Ag₃In₃Pb₂ (Pmm2), at 4 GPa by LAK -> N(E) within ~0.2 eV of E_F 0.341 states/eV per atom
Sc₂Mg (P6₃/mmc), in the Sc₂Al lattice by r2SCAN meta-GGA -> N(E) within ~0.2 eV of E_F 1.136 states/eV per atom
CoNiSi₄ (P4/mmm), uniaxially strained by -2.25% along [100] by PW91 -> N(E) within ~0.2 eV of E_F 0.200 states/eV per atom
Pt₃PdSiGe₃ (Pm) by DFT (PBEsol) -> N(E) within ~0.2 eV of E_F 0.257 states/eV per atom
WNb₂ (Fmmm), in the WMo₂ lattice by WC -> N(E) within ~0.2 eV of E_F 0.724 states/eV per atom, Fermi velocity averaged over the Fermi surface 6.811 10⁵ m/s
fcc chromium(II) hydride by DFT (PBE) (remark: not the ground state) -> N(E) within ~0.2 eV of E_F 0.564 states/eV per atom, Fermi velocity averaged over the Fermi surface 3.281 10⁵ m/s, spin polarization P close to the Fermi level 25.33 %, maximum local spin moment 0.968 μB, orientationally averaged unscreened plasma frequency 5.344 eV, (ρλ)_avg over directions 5.991 10⁻¹⁶ Ω m²
NbWS₂Se₂ (P-6m2), uniaxially strained by +1.5% along [11-20] by GFN1-xTB (tight binding) -> N(E) within ~0.2 eV of E_F 0.760 states/eV per atom, elastic strain energy 0.024 meV/atom, σ (uniaxial, tension positive) 0.959 GPa
HfTa₂S₅Se (P3m1) by PBE+D3(BJ) -> N(E) within ~0.2 eV of E_F 0.435 states/eV per atom
PbSi₃C₃Sn (P3m1), (0001) plane strained biaxially by +1.6% by DFT-LDA (remark: doubtful: the k-mesh, or the interpolation on it, may be too coarse) -> N(E) within ~0.2 eV of E_F 0.236 states/eV per atom
PtPd₃Si₄ (P4mm) by DFT (PBE) -> N(E) within ~0.2 eV of E_F 0.243 states/eV per atom
TiTaSiGe (Pmmm), -4.5% biaxial strain parallel to (001), zero out-of-plane strain by vdW-DF-cx (remark: doubtful: the average over energy may be far from the value at the Fermi level itself, and can even change the other way) -> N(E) within ~0.2 eV of E_F 0.471 states/eV per atom
BaSn₂PAs (P4mm) by DFT (PBEsol) -> N(E) within ~0.2 eV of E_F 0.504 states/eV per atom